Compound, Case, Functional, Remark, Reaction energy per molecule relative to the uncoated surface and gas-phase molecules (negative = favorable) [eV], Energy change per unit area on reaction of the gas with the uncoated surface (negative if energy is released) [eV/nm²]
clean AlN(10-10) surface, "ordered monolayer of the thiol C4H10S (R-SH → RS* + H*, R = butyl, H* on a surface anion), grafting density 4.32 molecules/nm², 2 per simulation cell", rev-vdW-DF2, not checked against measurements, -3.21, -13.9